1. Mo1 S2 Se2 V1 (space group P3m1, #156), neutral molybdenum-on-selenium antisite (Mo<sub>Se</sub>) (next to 3 V), pure-element reservoirs, 24-atom supercell: PET-OMat-S (machine-learned potential) (remark: doubtful: it includes the strain energy of another functional's geometry) formation enthalpy 3.02 eV
2. Pt-Pd compound PtPd<sub>2</sub> (space group P-3m1, #164), neutral palladium vacancy defect (Vac<sub>Pd</sub>) (next to 9 Pd and 3 Pt), 24-atom supercell: DFT-r2SCAN (remark: doubtful) near-Fermi-level density of states (DOS, window half-width ≈ 0.4 eV) 1.437 states/eV per atom
3. cadmium mercury telluride Cd<sub>2</sub>HgTe<sub>3</sub> (space group I-4m2, #119), (100) facet, 4.7-Å-thick slab: r2SCAN+D4 computed minimum vertical band gap 1.749 eV
4. hafnium zirconium titanium nitride HfZrTiN<sub>3</sub> (space group Imm2, #44): DFT-PBEsol enthalpy of formation -1.93 eV/atom
5. Li5CuCl6 (space group P3m1), Cd substituting for Li (site 2 of 5), 1 in 15: DFT (LDA) computed widest gap in the density of states around E<sub>F</sub> 1.179 eV, computed HOMO-LUMO energy gap ΔE<sub>HL</sub> 0.000 eV
6. tantalum niobium carbide TaNb<sub>3</sub>C<sub>4</sub> (space group Pm-3m, #221): DFT-PBE a-axis length 4.481 Å
7. Al3P2As (space group Cm): SevenNet-0+D3(BJ) (machine-learned potential) G<sub>VRH</sub> 30.92 GPa, polycrystalline Young's modulus (Hill) 83.15 GPa
8. Ba1 Cd1 F1 Sb1(100) (space group P4/nmm, #129), 4.6-Å-thick slab: DFT-r2SCAN surface energy γ 0.54 J/m2
9. Mo1 Nb1 S3 Se1 (space group P3m1, #156), chlorine replacing sulfur (Cl<sub>S</sub>) (site 2 of 6), 5.56% Cl substitution: r2SCAN+D3(BJ) a-axis length 3.288 Å, unit-cell edge length c 24.58 Å, ⟨d<sub>NN</sub>⟩ (dopant site, 3-fold coordination) 2.508 Å, volumetric strain based on volume per atom -0.222 %
10. WMoS2Se2 (space group P3m1), P substituting for S (site 1 of 4), 1 in 12: r2SCAN+D3(BJ) (remark: doubtful) total spin moment m<sub>s</sub> of the cell 0.390 μB, maximum local spin moment 0.082 μB
11. beta-molybdenum disilicide(0001), 6.6-Å-thick slab: rev-vdW-DF2 (remark: doubtful: it includes the strain energy of another functional's geometry) surface energy γ 2.36 J/m2
12. ruthenium carbide RuC<sub>2</sub> (space group Pmmn, #59), (100) facet, 6.4-Å-thick slab: optB88-vdW work function Φ 4.73 eV
13. pyrite-type platinum dibismuthide(001), 6.7-Å-thick slab: DFT-PBE work function Φ 4.27 eV
14. Ag-Cu-Sn compound AgCuSn (space group I4/mmm, #139), (001) facet, 6.4-Å-thick slab: DFT-PBE mean nearest-neighbour distance 2.725 Å, distance between the top and bottom atomic planes of the slab 3.599 Å, minimum interatomic distance 2.699 Å
15. TaNbN2 (space group P-6m2): DFT-PBEsol a-axis length 2.951 Å, unit-cell edge length c 5.530 Å
16. Ga-Hg compound GaHg (space group P2<sub>1</sub>3, #198), (001) facet, 11.4-Å-thick slab: DFT-PBEsol (remark: doubtful: it includes the strain energy of another functional's geometry) surface energy γ 0.25 J/m2